DFT results

Formula & Space group & Case & Theory & ΔM$_{tot}$ per vacancy [Bohr magnetons] \\
\hline
Li$_{7}$BiSe$_{2}$ & Immm, no. 71 & neutral vacancy on the Se sublattice & DFT (r2SCAN) & 0.00 \\